Computed values

## In-Ga-Zn oxide (amorphous, 2:1:2 metal atomic ratio), Ga atom (neighbours O at 1.86, 1.89 and 1.90 Å; H at 1.53 Å; nearest metal In at 2.96 Å; 1.53 Å from the defect) at an O vacancy holding two H (charge 0; as two H on metals; the missing O was bonded to 3 In and 1 Ga; nearest metals Ga at 1.9 Å, In at 2.3 Å, In at 2.6 Å, In at 2.6 Å and Ga at 3.3 Å)
r2SCAN meta-GGA results
remark: such values missed their lab check; a learned potential made the glass
⁷¹Ga NMR quadrupolar coupling parameter C_Q: -24.5 MHz
quadrupolar asymmetry parameter ηQ: 0.26

## the gas-phase reaction Ta(NtBu)H(NEtMe)2 → Ta(NtBu)(NEtMe) + HNEtMe
transition-state theory on ωB97M(2)//PBE0-D3(BJ) results
remark: not checked against measurements; the saddle lies below the separated products
log10 of the first-order rate coefficient at the high-pressure limit, in s⁻¹, at 200 °C: -17.8
log10 of the first-order rate coefficient at the high-pressure limit, in s⁻¹, at 300 °C: -11.3
log10 of the first-order rate coefficient at the high-pressure limit, in s⁻¹, at 400 °C: -6.7

## aqueous conversion of [Ga(NH3)(OH)(H2O)4]²⁺ (octahedral, singlet) to [Ga(NH3)(OH)(H2O)3]²⁺ (trigonal bipyramidal, singlet), balanced with H2O(l)
PBE0-D3(BJ)/SMD//B3LYP-D4 with no outer waters results
remark: not checked against measurements
standard Gibbs free energy change at 25 °C: 9.4 kJ/mol

## Ni(acac)2 adsorbed on α-cristobalite SiO2(101) with 4.9 single silanols per nm², coverage 0.61 per nm², intact
r2SCAN+rVV10 results
Bader charge on the adsorbate (net, positive for electron loss): 0.10 e
change in vacuum level on adsorption: -0.73 eV

## 4H-SiC, Ni-for-Si substitution (Ni_Si), 4H polytype, charge -1, spin 3/2, on the hexagonal site of Si, about C3v symmetry, nucleus: Si with 4 C at 1.88 to 1.89 Å, 6.17 Å from the atom with the most spin, mean of 3 alike
r2SCAN on HSE06 geometries results
Voronoi atomic spin population ρ: 0.003 electrons

## reduced-density amorphous InGaZnO₄ (ρ = 4.75 g cm⁻³), O atom (bonded to 2 In, 1 Ga and 1 Zn; 2.68 Å from the defect) at an O vacancy (charge 0; the missing O was bonded to 1 In, 1 Ga and 2 Zn; nearest metals Zn at 2.1 Å, Ga at 2.2 Å, In at 2.3 Å, Zn at 2.4 Å and Zn at 3.0 Å)
HSE06 on r2SCAN geometries results
remark: such values missed their lab check; a learned potential made the glass
NQCC C_Q for ¹⁷O: 3.73 MHz

## monoclinic ZrO2 [P21/c], Si on Zr's site next to interstitial O, charge -2, on the O site with 3 Zr at 2.05 to 2.16 Å
r2SCAN meta-GGA results
partial charge q from Bader analysis of one O atom 4.1 Å away from the defect center, the lower in signed value of 2 types there: -1.48 e
Bader charge on a single O atom at 4.1 Å from the defect centre, the higher of 2 distinct values there: -1.28 e
q_Bader(O) for one atom 4.4 Å from the defect center: -1.50 e
q_Bader(Zr) for one atom 4.7 Å from the defect center: 2.65 e
q_Bader(Zr) for one atom 4.9 Å from the defect center: 2.65 e
q_Bader(O) for one atom 5.1 Å from the defect center: -1.53 e

## cubic InP [F4̄3m], vacancy-H pair (Va_In–Hᵢ), charge -2, C3v symmetry, local vibrational mode: the highest of 3, mainly a stretch of P-H
PBEsol at r2SCAN's lattice results
harmonic vibrational frequency (64-site supercell, single k-point): 2227 1/cm

## gaseous SnMe3I
PBE0-D3(BJ) results
dipole moment: 3.26 D
energy of the highest-lying occupied molecular orbital: -7.12 eV
calculated HOMO-LUMO separation: 6.48 eV
zero point energy: 285.5 kJ/mol
absolute entropy at 298 K (standard state): 422 J/(mol K)
harmonic wavenumber of the most intense infrared absorption: 792 1/cm

## H*-assisted removal of one ligand from Ru(acac)2* as Hacac* to leave Ru(acac)* on Ru(101̄5), Hacac: acetylacetone (enol), acac: acetylacetonate
harmonic transition-state theory on RPBE//rev-vdW-DF2 results
remark: close to its periodic image, so may depend on the cell's size
log₁₀(k1/s⁻¹), forward step, per site with θ = 1 for each adsorbed reactant, T = 200 °C: 1.0
log₁₀(k1/s⁻¹), forward step, per site with θ = 1 for each adsorbed reactant, T = 300 °C: 3.3
log₁₀(k1/s⁻¹), forward step, per site with θ = 1 for each adsorbed reactant, T = 400 °C: 4.9
log10 of the reverse rate constant in s⁻¹ at 300 °C, per site at unit coverages: 3.9

## bare TiN(111), ending in Ti
r2SCAN ΔSCF on r2SCAN+rVV10 geometries results
remark: its lab check passed, but had no case like this
N 1s core-electron binding energy (CEBE) in the bulk interior, with respect to EF and calibrated to a single experimental line: 397.22 eV

## MnP-type NiSi, Sb-for-Si substitution (Sb_Si)
DFT (PBEsol) results
remark: not checked against measurements
ΔE^f (hydrostatic, ΔV/V0 = -1.5%): 174 meV
ΔE^f (hydrostatic, ΔV/V0 = +1.5%): -168 meV
formation energy relative to the unstrained crystal at -2% biaxial strain in the (001) plane: 295 meV
formation energy relative to the unstrained crystal at +2% biaxial strain in the (001) plane: -269 meV
ΔEf at -1% strain under uniaxial stress along [100]: 39 meV
ΔEf at +1% strain under uniaxial stress along [100]: -40 meV

## β-MoB [Cmcm], r2SCAN structure, axes c < a < b
DFT (PBEsol) results
resistivity–mean free path product for transport along a, constant-λ approximation: 8.77 ×10⁻¹⁶ Ω m²
ρ₀λ product along b (constant mean free path approximation): 7.72 ×10⁻¹⁶ Ω m²
(ρ₀λ)_c, constant mean free path: 5.69 ×10⁻¹⁶ Ω m²
ρλ (constant λ, from direction-averaged σ): 7.16 ×10⁻¹⁶ Ω m²

## SiO₂ on Si₀.₇₅Ge₀.₂₅(110) strained to the silicon lattice, Si dangling bond (backed by three Si, a centre of the Pb family) near the interface, 0.9 Å into the Si0.75Ge0.25 from interface 1, total charge +1, reaction: Si-H + H in a bond of the channel → bare Si + H2
r2SCAN + transition-state theory with a kT/h prefactor results
remark: one path at one site in one model; the same calculation in HSE06 missed its lab check
log10 kf (kf in s⁻¹, ZPE-corrected) at 125 °C: 2.1
log10 kf (kf in s⁻¹, ZPE-corrected) at 400 °C: 6.7
log10 of the ZPE-corrected reverse rate constant in s⁻¹ at 125 °C: 5.5
log10 of the ZPE-corrected reverse rate constant in s⁻¹ at 400 °C: 8.8

## gaseous Ir(MeCp), name: (methylcyclopentadienyl)iridium
r2SCAN-D4//ωB97X-D3(BJ) results
remark: the singlet is spin-contaminated, so the true gap is probably about twice this
triplet-to-singlet electronic energy change: 0.25 eV

## pristine α-Al₂O₃(0001), ordered monolayer of the phosphonic acid C6H7O3P (R-PO(OH)2 → RPO3H* + H*, R = phenyl, H* on a surface anion), molecular coverage 3.41 nm⁻², 2 per periodic cell
r2SCAN+rVV10 on rev-vdW-DF2 geometries results
remark: this kind of calculation missed its lab check; such changes were mostly too negative; protons moved, so the layer isn't quite the equation's product; includes a rearrangement of the surface
surface-dipole contribution to the work function change on coating (vacuum-level step, no band bending): -0.62 eV

## missing O atom near the interface of Al₂O₃ on In₀.₅Ga₀.₅As(001) terminated by cations, 3.3 Å into the amorphous Al2O3 from interface 2, the lower cation-terminated (001) face of In0.5Ga0.5As against Al2O3, at a site bonded to 3 Al
HSE06 hybrid DFT results
remark: one site in one model; one charge is only metastable; a nearby site is lower; a lower state of another sort isn't counted; a lower structure may be missing; this method missed its lab check; includes rebonding
configuration coordinate displacement ΔQ for the +2/+1 transition: 10.2 amu^½ Å

## pristine Cu(100), ordered monolayer of the thiol C12H26S (R-SH → RS* + ½ H2, R = dodecyl), molecular coverage 3.94 nm⁻², 1 per periodic cell
rev-vdW-DF2 results
remark: this kind of calculation missed its lab check; without the metal adatoms that real thiolates bind; such changes were mostly too negative
WF shift vs. uncoated substrate: -1.50 eV

## bare Mo(110) surface, reaction benzaldehyde → C7H5O* + H* (by C-H scission), lateral cell area 1.12 nm², under 10 Pa of gas
transition-state theory on optB88-vdW//r2SCAN+rVV10 results
remark: r2SCAN+rVV10 missed its lab check on sticking probabilities; assumes that the H is carried off
lg(r_net / s⁻¹) per site, competing pathways excluded, T = 150 °C: 4.4
lg(r_net / s⁻¹) per site, competing pathways excluded, T = 250 °C: 4.3
lg(r_net / s⁻¹) per site, competing pathways excluded, T = 350 °C: 4.3
lg(r_net / s⁻¹) per site, competing pathways excluded, T = 450 °C: 4.3

## SiMe3(OH) adsorbed on hydroxylated anatase TiO2(001), with 4.7 terminal OH per nm², coverage 0.78 per nm², intact
r2SCAN+rVV10 results
remark: the real surface's reconstruction is left out
deformation energy of the substrate: 0.16 eV
molecular deformation energy on adsorption: 0.03 eV
E_int between the deformed adsorbate and surface: -1.17 eV
adsorption energy contribution from nonlocal vdW correlation: -0.28 eV

## otherwise H-passivated Si(001)-2×1 surface, reaction SiH2Cl2(g) → SiH2Cl* + Cl* (dissociative adsorption; SiH2Cl goes to the P atom and Cl to the Si atom) at the two atoms of one dimer (bare Si and bare P), surface cell area 2.36 nm²
transition-state theory on HSE06-D3(BJ)//r2SCAN+rVV10 results
remark: r2SCAN+rVV10 missed its lab check on barriers; a barrierless path may exist; its electronic state is in doubt
log10 of the rate in s⁻¹ per unoccupied site for gas-phase reactant at 1 Torr crossing the barrier at 400 °C: -2.6
log10 of the rate in s⁻¹ per unoccupied site for gas-phase reactant at 1 Torr crossing the barrier at 600 °C: -1.6
log10 of the rate in s⁻¹ per unoccupied site for gas-phase reactant at 1 Torr crossing the barrier at 800 °C: -0.9
log10 of the rate in s⁻¹ per unoccupied site for gas-phase reactant at 1 Torr crossing the barrier at 1000 °C: -0.4
log10 k_ads→TS (k in s⁻¹) at 400 °C: 4.9
log10 k_ads→TS (k in s⁻¹) at 600 °C: 6.6

## gas-phase reaction Zr(NEtMe)4 → Zr(NHMe)(NEtMe)3 + C2H4
PBE0-D3(BJ) results
imaginary frequency of the transition state (absolute value): 1034 1/cm
r‡(C···H), breaking: 1.691 angstrom
r‡(N···C), breaking: 1.536 angstrom
transition-state N-H bond length (bond being formed): 1.157 angstrom

## reaction LuF(g) → Lu(g) + F(g)
B2GP-PLYP-D3(BJ)//ωB97X-D3(BJ) results
remark: not checked against measurements; includes a large, rough spin-orbit shift; an atom's spin-orbit lowering may be too small
BDE(0 K): 7.42 eV

## Nb_Al in Al₃Sc(111) (Al/Sc-terminated, site depth 4.9 Å)
rev-vdW-DF2 results
height of Nb relative to the top atomic plane of the clean surface: -4.89 angstrom
Nb offset from the lattice site: 0.03 angstrom
shortest Nb–Al distance: 2.83 angstrom
shortest Nb–Sc distance: 2.92 angstrom
partial charge on Nb from Bader analysis: -0.45 e
maximum relaxation distance of any host atom: 0.10 angstrom

## diamond cubic Si [Fd-3m], Sn on Si's site next to interstitial N, charge 0, spin 1/2, about Cs symmetry, nucleus: Si with 4 Si at 2.33 to 2.36 Å, 3.75 Å from the atom with the most spin, mean of 2 alike
HSE06 hybrid DFT results
remark: sensitive to the k-mesh
Voronoi atomic spin population ρ: 0.030 electrons
PAW-sphere s spin population of the atom: 0.003 electrons
p-orbital spin population in the atom's PAW sphere: 0.008 electrons
d-orbital spin population in the atom's PAW sphere: 0.001 electrons

## free-standing 2H-MoTe₂ monolayer with O replacing one Te atom and a neighbouring Te atom missing from the same plane
HSE06 hybrid DFT results
remark: the spin is unsure; may be a broken-symmetry spin state; such sites, shapes and spins missed their lab check
total magnetic moment (spin only) in charge state -2: 0.0 μB

## bare amorphous HfO2, etch step *OH + *OH → *O + H2O(g) (H2O forming from OH and a neighbouring OH; once the site has reacted with 2 HF), 1.19 nm² cell
rev-vdW-DF2//r2SCAN+rVV10 results
remark: not checked against measurements; a better way to the gas may need less; one patch of a glass that a learned potential made; the initial surface may have a lower form
overall barrier including desorption (largest rise from any state to a later one): 1.94 eV

## perovskite-type GdScO₃, film with +2% equibiaxial strain in the (001) plane, P21/m symmetry, axes apc ≤ bpc, monodomain, cell fully clamped, 0 K
DFT (PBEsol) results
remark: not checked against measurements
smallest principal component of the static permittivity tensor: 21.9
second-largest principal static dielectric constant: 29.3
static relative permittivity εr (maximum principal value): 32.7

## reaction Ta((CH3)3CN)(NH3)* → Ta((CH3)3CN)* + NH3* on N-terminated ε-TaN(10-11)
optB88-vdW//rev-vdW-DF2 results
remark: the same calculation in rev-vdW-DF2 missed its lab check; the barrier may be too low, as DFT didn't follow the whole path
ETS − EIS, with the adsorbed reactant as initial state: 0.60 eV

## second transition state in the aqueous oxidation of the Ge-Si bond of GeH-Si at a corner of a ten-atom cage cut from silicon and capped with H, as on a (111) face, with Si elsewhere (a cluster model of SiGe) by peracetic acid, 3 further explicit waters, etchant at 1 mol/L, multistep oxidation; at this point: Ge-O forms, Ge-Si breaks, O-O breaks and 2 H transfers
ωB97M-V/SMD//B3LYP-D4 results
Wiberg bond index of the Ge–Si bond to the leaving group: 0.73
partial charge on the central Ge from IAO population analysis: -0.12 e
IAO atomic charge on the departing Si atom: 0.61 e
forming-bond Ge–O Wiberg index: 0.14

## amorphous InGaO_x (In/Ga = 2/1), O atom (of those within 4 Å) whose 1s level changes most at an O vacancy holding one H (charge +1)
r2SCAN meta-GGA results
remark: such values missed their lab check; a learned potential made the glass; some sites include a lasting rearrangement of the glass
mean abs(C_Q) of ¹⁷O over 5 sites: 4.00 MHz
smallest absolute ¹⁷O quadrupole coupling constant C_Q among 5 sites: 2.74 MHz
maximum magnitude of the ¹⁷O quadrupolar coupling constant C_Q over 5 sites: 5.15 MHz
1σ spread in the magnitude of C_Q(¹⁷O) across 5 sites: 1.12 MHz

## aqueous cleavage of the Ge-Ge bond of Ge(GeH3)(OH)2-GeH3 (a cluster model of germanium) by water (helped by F⁻), direct mechanism with no adduct intermediate, 3 additional explicit waters, etchant concentration 1 mol/L
ωB97M-V/SMD//B3LYP-D4 results
remark: this method missed its lab check; ωB97M-V's barriers for Ge and SiGe are far above those from measured etch rates
effective activation Gibbs energy at 25 °C (maximum rise above the lowest preceding minimum, reactants included): 114.5 kJ/mol
log₁₀(k_TST/s⁻¹) per bond (25 °C, [etchant] = 1 M): -7.3
log k2 (Eyring, per bond, k2 in M⁻¹ s⁻¹, 25 °C, infinite dilution): -7.3